HSE predicts that a sheet of 4H-SnS2 (thickness 1 layer) has a VBM depth below vacuum of 7.4 eV. Experimentally, SnS2 (P-3m1) has an ionisation energy of 6.44 eV (single crystal, 300 K, slight surface contamination, possible band bending, XPS).
GGA-PBEsol predicts that the (11-20) α-GeTe surface (R3m, rhombohedral) (film thickness 4.2 Å) has a VBM depth below vacuum of 4.5 eV.
HSE06@PBE gives the (10-10) AlGa5N6 surface (P31m, trigonal) (film thickness 14.4 Å) a VBM depth below vacuum of 6.8 eV.
HSEsol gives a sheet of SnPtSe4 (C2/m, monoclinic) (2-layer-thick film) a VBM depth below vacuum of 6.0 eV.